Computed values

K2SeS (space group P63mc); HSE06 hybrid DFT (remark: doubtful: it includes the strain energy of another functional's geometry); energy of mixing from KS and KSe in the P63/mmc structure: 10.87 meV/atom